First-principles data

| formula | symmetry | functional | result |
|---|---|---|---|
| MnRe2FeB4 | #6 | AM05 | density of states N(E) averaged over approximately E_F ± 0.4 eV 0.682 states/eV per atom; near-E_F spin polarization -21.15 %; largest atomic spin magnetic moment 1.835 μ_B |
| Sr2ThLi2S5 | #12 | HSE06 hybrid DFT | frequency of the lowest Γ-point optical mode (negative values denote imaginary frequencies) 65.73 cm⁻¹ |